HfTiN2 (Pmmn); HSE; V/N: 10.5 Å3/atom
Zn₃AsBr₃ (Pm); GGA-PBEsol; V/N: 26.9 Å3/atom